Calculated properties

Formula  Space group  Functional  Heat of formation [eV per atom]
LiEuH3  Pm-3m  r²SCAN+rVV10  -0.63
cubic perovskite barium zirconium sulfide  -  r²SCAN+rVV10  -2.13